Computed values

* substitutional silicon defect (Si_C) near the SiO2-on-SiC interface (4H polytype, (11-20) plane), on the 4H-SiC side, 0.5 Å from interface 1, site with 4 Si nearest neighbors: HISS (remark: one site in one model; one charge is only metastable; includes a wider rearrangement of the stack; involves a charge that breaks a bond of the interface's own; the same calculation in HSE06 missed its lab check) trap energy E_T − E_V for the 0/-1 transition, with E_V of 4H-SiC 3.81 eV